Calculated properties

formula	symmetry	system	functional	remark	result	measured
cubic CdMn₃S₄ (cadmium manganese sulfide)	P4̄3m, #215	-	r2SCAN	-	shear modulus 18 GPa; Young's modulus 48 GPa	-
orthorhombic ordered Cs₀.₂₅K₀.₅Na₀.₂₅Ge₀.₅Si₀.₅	Pnma, #62	-	HSE06	-	calculated least direct gap 1.94 eV; calculated band gap with spin-orbit coupling 1.92 eV	-
LiVN2	Pna21	-	r2SCAN	-	net moment 0.00 μB per atom	-
FePdAs	Pm	-	r2SCAN	-	energy of formation -0.09 eV per atom	-
hexagonal Nb₁₂CrAl₅C₆ (niobium chromium aluminum carbide)	P6̄2m, #189	-	r2SCAN	-	largest atomic moment 3.37 μB; magnetisation 0.00 T; size of the spin polarisation at Fermi level 0.00 %; lead of parallel spins over the best other order -36 meV per magnetic atom	-
monoclinic Cu₅O₄F	P2/c, #13	-	r2SCAN	-	largest atomic moment 0.61 μB; magnetisation 0.00 T; size of the spin polarisation at Fermi level 97 %; lead of parallel spins over the best other order -26 meV per magnetic atom	-
tetragonal intermetallic Mn₅FeCo₄	P4/mmm, #123	-	r2SCAN	-	calculated band gap 0.00 eV	-
monoclinic B₂O₂S	Cm, #8	-	HSE06	-	calculated band gap 5.13 eV	-
triclinic LiMn₂O₃ (lithium manganese oxide)	P1̄, #2	-	r²SCANh	-	band gap by r2SCANh 1.30 eV; excess of the least direct gap over the band gap by r2SCANh 0.08 eV	-
orthorhombic CaBiFeO₄ (calcium bismuth iron oxide)	P2₁2₁2₁, #19	-	r²SCAN+U	-	density 6.55 g/cm³; energy above competing phases 45 meV/atom	-
monoclinic ordered Mg₀.₂₅Hg₀.₇₅O	C2, #5	-	r²SCAN+rVV10	-	calculated band gap 1.60 eV	-
monoclinic Li₂Pb₂S₃ (lithium lead sulfide)	C2/m, #12	-	AMSET (on r²SCAN's bands)	-	mobility of electrons in the cell 50.3 cm²/(V s); mobility of holes in the cell 15.8 cm²/(V s)	-
triclinic Mn₂GeSe₅	P1̄, #2	-	HSE06+D3	-	calculated least direct gap 0.57 eV; density 5.44 g/cm³	-
trigonal AlN (aluminum nitride)	P3m1, #156	-	r2SCAN	-	energy of formation -1.37 eV per atom	AlN (hexagonal, P63mc): formation enthalpy -318 kJ/mol (298 K)
monoclinic Y₂Ge₃N₄	P2₁, #4	-	r2SCAN	-	energy of formation -0.67 eV per atom	-
tetragonal Sc₂ZrFe₂Ru₄Sb₃	I4/mmm, #139	double counting: fixed, bands: r2scan, kelvin: 600	r²SCAN+DMFT at 600 K with a fixed double counting, paramagnetic	-	paramagnet's gap by DMFT 0.0 eV; paramagnet's largest lasting local moment along one axis by DMFT 0.73 μB; largest instantaneous local moment along one axis by DMFT 1.72 μB	-
tetragonal intermetallic HfMn₄	I4/m, #87	-	r2SCAN	-	energy of formation 0.03 eV per atom	-
monoclinic Cs₄WS₅ (cesium tungsten sulfide)	P2₁/m, #11	-	r2SCAN	-	net moment 0.00 μB per atom	-
TiCrB4	Immm	-	r2SCAN	-	density 4.85 g/cm³; energy above competing phases 23 meV/atom; cohesive energy 6.18 eV/atom; states at Fermi level 0.19 per eV per atom	-
CoFeVO5	Pnma	-	r2SCAN	-	volume 12.5 Å³ per atom	-
Ga2RuO6	Pna21	-	HSE06	-	energy of formation -1.32 eV per atom	-
triclinic VMoS₄F	P1, #1	-	r²SCAN+rVV10	-	volume 17.8 Å³ per atom	-
CrNiSi	Pnma	-	r2SCAN	-	net moment 0.00 μB per atom	-
Li2Mn2GeO5	Cmc21	(100) surface	r2SCAN	-	surface energy 1.38 J/m²	-
tetragonal GaRuO₄ (gallium ruthenium oxide)	I4₁md, #109	-	r2SCAN	-	calculated band gap 0.15 eV	-
monoclinic MgV₂Se₄ (magnesium vanadium selenide)	Cm, #8	-	r²SCAN+rVV10	-	energy of formation -1.06 eV per atom	-
hexagonal ScW₂Re₂C₄ (scandium tungsten rhenium carbide)	P6₃mc, #186	(101̄1) facet	r2SCAN	-	surface energy 2.73 J/m²	-
tetragonal Mn₁₁Pb₂As₆ (manganese lead arsenide)	P4mm, #99	-	r2SCAN	the magnetic order is undecided	net moment 0.20 μB per atom	-
MnCoAl2	P4/mmm	(001) surface	r2SCAN	-	surface energy 1.87 J/m²	-
Zn2GeO3	R3c	-	r2SCAN	-	calculated least direct gap 2.27 eV	-
CaCl2-type PtO₂	-	-	r2SCAN	-	volume 10.7 Å³ per atom	-
triclinic PdIn₂SiSe₆	P1, #1	-	r²SCAN+rVV10	-	net moment 0.00 μB per atom	-